DFT results

Q: What does DFT (r2SCAN) give for S_Si in the film at the a-Ti0.50Si0.50/Si interface (sample 7, site 3, neighbors: 7 Ti, 1 Si)?
A: The excess volume introduced by the dopant is 0.0302 Å^3, the energy remaining after the dopant is removed is 0.0013 eV and the magnitude of the residual volume change ΔV_res after dopant removal is 0.15 Å^3.

Task: estimate the r2SCAN (VASP, relaxed) result for O hopping along Ge(for Si⁰)-Si²⁺-CH2(for O) at a Si(111)/SiO2 interface, model C (entry 45: Si-Si 2.42 Å, Si-O-Si 139°) with charge +1.
Answer: energy difference for the hop (final minus initial) 1.35 eV and migration barrier 3.74 eV